AgCd2AlTe4 (space group I-42m) by r²SCAN → ΔE_f -0.5 eV per atom
Na3AlAs2 (space group Ibam) by r2SCAN+rVV10 → ΔE_f -0.6 eV per atom